First-principles data

When ordered Ga$_{0.75}$Al$_{0.25}$P in Pmm2 (under uniaxial strain of -2% in the [001] direction) is calculated with HSE06@PBE, the theoretical VBM–CBM gap is 2.1 eV.
When Al$_3$PAsSb in Cm is calculated with GW (G0W0@PBE), the theoretical VBM–CBM gap is 1.5 eV.